Simulation summary

Crystal & Symmetry & Functional & Result \\
\hline
RbCrO2 & P63/mmc & r2SCAN+U & E_form -2.01 eV per atom \\
AgMg2AlS4 & Pmn21 & r2SCAN+rVV10 & crystal density 2.97 g/cm^3; energy above the convex hull of competing phases 22 meV/atom; atomization energy per atom 4.13 eV per atom \\